Simulation summary

Calculations on W_{Hf}–Zr_{Hf} in m-hafnia (charge 0, spin 1, about C1 symmetry, nucleus: O with 1 Zr at 2.04 Å, 1 W at 2.05 Å and 1 Hf at 2.11 Å, 2.05 Å from the atom with the most spin) with r2SCAN on HSE06 geometries (remark: in a test radical the isotropic part was over 25% off the all-electron value) yield an isotropic part of the ¹⁷O hyperfine tensor of -2.15 MHz and a ¹⁷O dipolar hyperfine coupling T (A∥ = a_iso + 2T) of -2.67 MHz.